Simulation summary

Within r2SCAN+rVV10, a hexagonal BaZn3Al2(20-21) slab in P6/mmm is found to have a specific surface energy of 0.81 J/m^2.
Within phonons alone in r2SCAN, at 300 K, hexagonal MgRh6GeAs3 in P-6m2 is found to have an electron mean free path λ (300 K) of 3.5 nm and an intrinsic (phonon-limited) resistivity ρ at room temperature of 64.98 μΩ-cm.
Ta3NbSe2 in P4mm was studied in HSE06, intrinsic part, bands filled at 300 K, where its spin Hall conductivity (HSE06) equals -648 ħ/e S/cm and its HSE06 intrinsic SHC for a spin current polarized along its flow direction equals 560 ħ/e S/cm.
triclinic MnGa(BO3)2 in P-1 was studied in r2SCAN+U, where its compression modulus equals 182 GPa.
rhombohedral ScNbNi2Sn2 in R3m was studied in r2SCAN+rVV10, where its r2SCAN phonon thermal conductivity in the a direction at room temperature from Boltzmann transport theory equals 13.11 W/m-K, its r2SCAN lattice thermal conductivity κ_L in the b direction at room temperature from the phonon Boltzmann equation equals 13.11 W/m-K, its κ_L along c at room temperature (r2SCAN-BTE) equals 11.18 W/m-K, its κ-weighted median phonon MFP (r2SCAN, BTE, 300 K) equals 62.6 nm, its directionally averaged lattice thermal conductivity κ_l at room temperature for a monoisotopic composition (Peierls–Boltzmann equation, r2SCAN) equals 12.89 W/m-K and its four-phonon scattering fraction for heat-carrying modes at room temperature from the Boltzmann transport equation with r2SCAN equals 3.0 %.
tetragonal AgHg2InSe4 in I-42m (temperature: 300) was studied in Boltzmann equation in r2SCAN+rVV10, where its average frequency-normalised phonon broadening at room temperature from r2SCAN including dispersion interactions equals 9.8 %.
Within HSE, trigonal LiGeSbTe3 in P3m1 is found to have a calculated minimum direct band gap of 1.25 eV.
hexagonal Sr3(BO3)P in P63/mmc was studied in Boltzmann equation in r2SCAN+rVV10, where its proportion of κ_lat due to interband phonon tunnelling at room temperature (r2SCAN with vdW interactions) equals 5.21 %, its max/min LTC anisotropy at room temperature (DFT-r2SCAN + BTE) equals 1.09, its lowest principal lattice thermal conductivity at room temperature from the phonon Boltzmann equation with r2SCAN force constants equals 3.18 W/m-K, its average frequency-normalised phonon broadening at room temperature from r2SCAN including dispersion interactions equals 2.0 % and its Tr(κ_L)/3 at room temperature from DFT (r2SCAN) and the Boltzmann transport equation equals 3.38 W/m-K.
ilmenite NiTiO3 (temperature: 300, grain: 1) was studied in r2SCAN+U, where its four-phonon contribution to the total scattering rate of heat-carrying phonons at room temperature (BTE, r2SCAN+U) equals 4.0 % and its thermal-conductivity-weighted median phonon mean free path Λ_50 at room temperature (Boltzmann transport, r2SCAN with Hubbard U) equals 65.6 nm.
Within r2SCANh, monoclinic BiO2 in C2/c is found to have a high-frequency dielectric constant of 5.72, a min. optical phonon freq. (Γ point) of 58 cm⁻¹ and a max. Gamma-point phonon frequency (incl. LO/TO splitting) of 683 cm⁻¹.
Within Boltzmann equation in r2SCAN, B1 CaPo is found to have a fraction of the phonon thermal conductivity carried by interband tunneling at room temperature (r2SCAN BTE) of 0.65 %, a max/min LTC anisotropy at room temperature (DFT-r2SCAN + BTE) of 1.00, a lattice thermal conductivity along the least conductive direction at room temperature (r2SCAN) of 8.00 W/m-K, an average relative linewidth ⟨Γ/ω⟩ at room temperature from the r2SCAN phonon Boltzmann equation of 2.23 % and a Tr(κ_L)/3 at room temperature from DFT (r2SCAN) and the Boltzmann transport equation of 8.05 W/m-K.
Within Boltzmann equation in the hybrid HSE06, CuGa3As2Te2 in P-4m2 is found to have a HSE06 BTE fraction of phonon thermal conductivity arising from intermode tunneling at room temperature of 0.55 %, a lattice thermal conductivity anisotropy κ_max/κ_min at room temperature (HSE06) of 1.87, a lowest principal lattice thermal conductivity κ_lat at room temperature with the HSE06 hybrid functional of 7.31 W/m-K, a mean relative phonon linewidth at room temperature (HSE06) of 0.7 % and an orientationally averaged κ_ph at room temperature from the BTE with HSE06 force constants of 11.54 W/m-K.